At the r²SCAN+D3(BJ) level, a neutral P vacancy (V_P) (4-fold site) in InBP2 (space group R3m) (28-site supercell) shows a DOS within ~0.4 eV of EF of 0.119 states/eV per atom. According to r2SCAN meta-GGA, a substitutional O impurity at the C site (O_C) (site 2 of 3) in Hf2Ta3C5 (space group R-3m) (doped with 6.67% oxygen) has a DOS within ~0.4 eV of EF of 0.233 states/eV per atom. According to DFT (PBEsol), a substitutional P impurity at the C site (P_C) in GeSiCSn (space group R3m) (sublattice concentration 1/7) (remark: doubtful) has a DOS within ~0.4 eV of EF of 0.139 states/eV per atom. At the DFT (PBE) level, a neutral In vacancy (V_In) in In2AsSb (space group R-3m) (28-site supercell) shows a DOS within ~0.4 eV of EF of 0.457 states/eV per atom. According to r2SCAN meta-GGA, a substitutional Ni impurity at the Co site (Ni_Co) (site 1 of 2) in LiCo2 (space group P63/mmc) (doped with 4.17% nickel) has a DOS within ~0.4 eV of EF of 0.682 states/eV per atom, a spin polarization near EF of -64.10 %, a total spin moment per cell of 39.35 μB and a largest local magnetic moment (spin contribution) of 1.952 μB. According to DFT (PBEsol), Mg3CdMn2O6 (space group Cm) has a DOS within ~0.4 eV of EF of 0.084 states/eV per atom, a spin polarization near EF of 65.48 % and a largest local magnetic moment (spin contribution) of 4.325 μB. At the WC level, a substitutional In impurity at the Ag site (In_Ag) (next to 9 Ag and 3 Al) in Ag4Al (space group R-3m) (doped with 25% indium) shows a DOS within ~0.4 eV of EF of 0.300 states/eV per atom. At the DFT (PBEsol) level, SnSi3C2Ge2 (space group P3m1) (remark: doubtful) shows a DOS within ~0.4 eV of EF of 0.120 states/eV per atom. At the DFT (PBEsol) level, a neutral C-on-N antisite in Ta4CN (space group P-3m1) (24-atom cell) shows a DOS within ~0.4 eV of EF of 0.332 states/eV per atom. According to optB88-vdW, a substitutional Sc impurity at the Zr site (Sc_Zr) (site 1 of 2) in Hf3Zr2S5Te5 (space group P3m1) (doped with 16.7% scandium) has a DOS within ~0.4 eV of EF of 0.222 states/eV per atom. According to r2SCAN meta-GGA, neutral H in an interstitial position (H_i) in fcc iridium (36-site supercell) has a DOS within ~0.4 eV of EF of 0.911 states/eV per atom. According to DFT-LDA, a substitutional Sb impurity at the Pb site (Sb_Pb) in Sn2PbSi (space group P21/m) (sublattice concentration 1/8) has a DOS within ~0.4 eV of EF of 0.155 states/eV per atom. At the DFT (PBEsol) level, a neutral Al vacancy (Vac_Al) in vanadium aluminum carbide MAX phase (32-site supercell) shows a DOS within ~0.4 eV of EF of 0.623 states/eV per atom. At the DFT-LDA level, Pd on a lattice site (Pd_Cu) in Cu (copper) (space group Fm-3m) (sublattice concentration 1/27) shows a DOS within ~0.4 eV of EF of 0.257 states/eV per atom. At the DFT-LDA level, a substitutional Sr impurity at the Ca site (Sr_Ca) in CaPtSi3 (space group I4mm) (sublattice concentration 1/5) shows a DOS within ~0.4 eV of EF of 0.291 states/eV per atom. According to WC, cubic Laves phase lanthanum dialuminide has a DOS within ~0.4 eV of EF of 0.605 states/eV per atom.